| Crystal | Symmetry | Theory | Electronic density of states at the Fermi level N(EF) [per eV per atom] |
|---|---|---|---|
| tetragonal La1 N1 Ni2 Si2 | I4/mmm, No. 139 | r2SCAN meta-GGA | 0.49 |
| tetragonal Ag2 Cu1 Se4 Si1 | I-4, No. 82 | r2SCAN meta-GGA | 0.98 |
| cubic Ir1 Ru1 Ti2 | Fm-3m, No. 225 | r2SCAN meta-GGA | 0.95 |
| trigonal Ba3 Ga1 O9 Sb2 | P-3m1, No. 164 | r2SCAN meta-GGA | 0.050 |
| Zr3NiPt2ZnGa2 | Amm2 | r2SCAN meta-GGA | 0.38 |
| tetragonal Pd1 Pt4 Rh4 | I4/mmm, No. 139 | r2SCAN meta-GGA | 1.33 |
| orthorhombic Ga5 Sn1 Zn2 | Immm, No. 71 | r2SCAN meta-GGA | 0.35 |
| tetragonal Ca2 Si3 Zn5 | P-4m2, No. 115 | r2SCAN meta-GGA | 0.32 |
| orthorhombic Ca6 Mg1 Zn5 | Cmmm, No. 65 | r2SCAN meta-GGA | 0.62 |
| monoclinic As4 Se1 Sn5 | C2/m, No. 12 | r2SCAN meta-GGA | 0.44 |
| PdPt3 | Cmmm | r2SCAN meta-GGA | 1.71 |
| hexagonal Ho1 In1 Pd1 | P-62m, No. 189 | r2SCAN meta-GGA | 0.75 |